Calculated properties

Task: estimate the DFT-r2SCAN result for potassium magnesium trichloride in P4/mbm.
Answer: net magnetic moment μ 0.00 μ_B/atom

Q: What does DFT-r2SCAN give for scandium(III) fluoride in P6/mmm?
A: The net magnetic moment μ is 0.00 μ_B/atom.

Task: estimate the DFT-r2SCAN result for Li3Ga in P6_3/mmc.
Answer: net magnetic moment μ 0.00 μ_B/atom

Task: estimate the DFT-r2SCAN result for AgScS2 in R-3m.
Answer: net magnetic moment μ 0.00 μ_B/atom

Task: estimate the r2SCAN+rVV10 result for RbIn8 in I4/mmm.
Answer: net magnetic moment μ 0.00 μ_B/atom

Task: estimate the DFT-r2SCAN result for LaBiS in P4/nmm.
Answer: net magnetic moment μ 0.00 μ_B/atom

Task: estimate the r2SCAN+rVV10 result for columbite-type magnesium metavanadate.
Answer: net magnetic moment μ 0.00 μ_B/atom

Task: estimate the DFT-r2SCAN result for TiGaAl2 in I4/mmm.
Answer: net magnetic moment μ 0.00 μ_B/atom